Simulation summary

formula & symmetry & case & method & result \\
\hline
CdSnMoO6 & P312 & (11-20) surface, 10.7 Å film & DFT (PBE) & mean distance to the nearest neighbour 1.933 Å; distance between the film's outermost nuclei 10.25 Å; shortest distance between two atoms 1.761 Å \\
(001)-oriented fcc gold surface & - & slab thickness = 4.1 Å & DFT (PBEsol) & mean distance to the nearest neighbour 2.843 Å; distance between the film's outermost nuclei 1.981 Å; shortest distance between two atoms 2.843 Å \\
Bi3SbAs2Se3Te6 & - & 2D form & r2SCAN meta-GGA & mean distance to the nearest neighbour 2.871 Å; height between the outermost atoms 7.447 Å; lattice constant a 4.186 Å; lattice constant b 21.90 Å; mean distance from Sb to its 3 nearest neighbours 3.003 Å; mean distance from As to its 3 nearest neighbours 2.709 Å \\
Ta2O5 & - & (010) film, about 13 Å thick, with Se for the outermost O & DFT (PBEsol) & mean distance to the nearest neighbour 2.108 Å; height between the outermost atoms 13.69 Å; distance from a replaced site to the nearest atom of the rest of the film 2.558 Å \\
ZnSiCS & - & (11-20) thin film, thickness: approx. 8 Å, indexing: ordered cell, substitution: O for outermost S & DFT (PBEsol) & mean distance to the nearest neighbour 1.920 Å; height between the outermost atoms 6.398 Å; distance from a replaced site to the nearest atom of the rest of the film 1.652 Å \\
HfZrO4 & I41/a & (110) surface, 5.4 Å film & DFT (PBEsol) & mean distance to the nearest neighbour 2.056 Å; distance between the film's outermost nuclei 4.620 Å; shortest distance between two atoms 1.954 Å \\
cristobalite-type BAsO4 & I-4 & (100) surface, 9.0 Å film & DFT (PBEsol) & mean distance to the nearest neighbour 1.511 Å; distance between the film's outermost nuclei 8.207 Å; shortest distance between two atoms 1.437 Å \\
(100)-oriented BaSrBi surface & Imm2 & slab thickness = 7.7 Å & DFT (PBEsol) & mean distance to the nearest neighbour 3.464 Å; distance between the film's outermost nuclei 6.682 Å; shortest distance between two atoms 3.311 Å \\